DFT (PBEsol) gives a 2D sheet of InGa₃S₄ (remark: doubtful: the cell and its end members may not have kept one structure) a mixing energy relative to isostructural InS and GaS sheets of 14.26 meV per atom.